{"compound": "pyrochlore yttrium dititanate", "method": "r2SCAN (on a learned potential's structures, which DFT didn't relax again where its forces were small, with any size correction from that potential's own relaxations)", "migration barrier for O by vacancies in all three directions [eV]": 0.31}